{"compound": "D022 WNi3", "system": "neutral W vacancy defect (VW), 36-atom cell, W-rich growth conditions", "method": "DFT (PBEsol)", "formation energy [eV]": 1.52}